First-principles data

| compound | case | theory | remark | result |
|---|---|---|---|---|
| Si vacancy with added 4 H near the interface of HfO2/SiO2 on Si0.75Ge0.25(001) strained to Si | 3.1 Å into the Si0.75Ge0.25 from interface 1, the upper (001) face of Si0.75Ge0.25 against SiO2 | r²SCAN | one site in one model; not checked against measurements | E_bind(4 H) referenced to free atoms, positive for binding, q = 0 for both initial and final states 12.46 eV; binding energy of 4 H atoms with respect to free atoms, positive for bound, Fermi level at the Si0.75Ge0.25 valence-band edge 12.46 eV |
| Si vacancy with added 4 H near the interface of pseudomorphic Si0.75Ge0.25 on Si(001) | 3.4 Å into the Si0.75Ge0.25 from interface 1 | r²SCAN | one site in one model; a nearby site is lower; a lower state of another sort isn't counted; not checked against measurements | E_bind(4 H) referenced to free atoms, positive for binding, q = 0 for both initial and final states 11.95 eV; binding energy of 4 H atoms with respect to free atoms, positive for bound, Fermi level at the Si0.75Ge0.25 valence-band edge 11.95 eV |
| Si vacancy with 4 added H atoms near the Si3N4/Si(001) interface | 3.8 Å into the Si from interface 1 | r²SCAN | one site in one model; the defect moves or rebonds away from this site; includes a wider rearrangement of the stack; its rebonding leaves an atom further out short of a bond; not checked against measurements | binding energy w.r.t. 4 gas-phase H atoms (positive when bound), mid-gap Fermi level of Si 12.13 eV |